1. Nb<sub>3</sub>In<sub>2</sub>Se<sub>4</sub>S<sub>2</sub> (P-6m2): r2SCAN+rVV10 volume per atom 22 A^3/atom
2. ZnHPO<sub>4</sub>·H<sub>2</sub>O (P1): r2SCAN+rVV10 ΔE<sub>f</sub> -1.7 eV/atom